triclinic CaMn4O8 [P-1]; r²SCAN; shear modulus μ 49 GPa; modulus of elasticity in tension 127 GPa
tetragonal Hf2TiN3 [I4/mmm]; r²SCAN; shear modulus μ 168 GPa; modulus of elasticity in tension 418 GPa
trigonal Ca3Ag2Zn2P4 [P-3m1]; r²SCAN; shear modulus μ 41 GPa; modulus of elasticity in tension 103 GPa
rhombohedral DyFeBr [R-3m]; r²SCAN; shear modulus μ 14 GPa; modulus of elasticity in tension 36 GPa
orthorhombic Dy2Ir2Zn [Immm]; r²SCAN; shear modulus μ 44 GPa; modulus of elasticity in tension 119 GPa
monoclinic Na2Sn(C2O4)2 [C2/c]; r²SCAN; shear modulus μ 17 GPa; modulus of elasticity in tension 41 GPa
tetragonal ordered Hf0.5Ti0.5N [P4/mmm]; r²SCAN; shear modulus μ 181 GPa; modulus of elasticity in tension 448 GPa
tetragonal Cu2BeSnS4 [I-42m]; r2SCAN+rVV10; shear modulus μ 37 GPa; modulus of elasticity in tension 97 GPa
trigonal PrRhBr [P-3m1]; r2SCAN+rVV10; shear modulus μ 16 GPa; modulus of elasticity in tension 42 GPa
orthorhombic Co7Ir3 [Amm2]; r²SCAN; shear modulus μ 111 GPa; modulus of elasticity in tension 284 GPa
rhombohedral CaZrP2 [R-3m]; r²SCAN; shear modulus μ 59 GPa; modulus of elasticity in tension 145 GPa
osbornite (titanium(III) nitride); GGA-PBEsol; shear modulus μ 202 GPa; modulus of elasticity in tension 497 GPa [measured: shear modulus 192 GPa (cubic), Young's modulus 440 GPa]
tetragonal CdGa2SnAs4 [I-42m]; GGA-PBEsol; shear modulus μ 31 GPa; modulus of elasticity in tension 80 GPa
monoclinic Hf3BTe3 [P2_1/m]; r²SCAN; shear modulus μ 42 GPa; modulus of elasticity in tension 101 GPa
Na2Ni3O5 [C2/m]; r2SCAN+U; shear modulus μ 78 GPa; modulus of elasticity in tension 196 GPa
tetragonal W3B2 [P4/mbm]; r²SCAN; shear modulus μ 196 GPa; modulus of elasticity in tension 495 GPa
trigonal LaCuCdAs2 [P3m1]; r²SCAN; shear modulus μ 23 GPa; modulus of elasticity in tension 62 GPa
monoclinic Cu2GeTe2S [Cc]; r2SCAN+rVV10; shear modulus μ 26 GPa; modulus of elasticity in tension 68 GPa
monoclinic Ga2Si2O7 [P2_1/c]; r2SCAN+rVV10; shear modulus μ 72 GPa; modulus of elasticity in tension 182 GPa
Th3Mn2Ge7 [Cmmm]; r²SCAN; shear modulus μ 55 GPa; modulus of elasticity in tension 138 GPa
orthorhombic Ba3Ti3O8 [Cmcm]; r2SCAN+rVV10; shear modulus μ 67 GPa; modulus of elasticity in tension 172 GPa
trigonal Na4Ti5O12; r2SCAN+rVV10; shear modulus μ 70 GPa; modulus of elasticity in tension 181 GPa
orthorhombic Sc3Sn7 [Cmmm]; r²SCAN; shear modulus μ 28 GPa; modulus of elasticity in tension 74 GPa
rhombohedral Ti2Ni3Cu3 [R32]; r²SCAN; shear modulus μ 57 GPa; modulus of elasticity in tension 155 GPa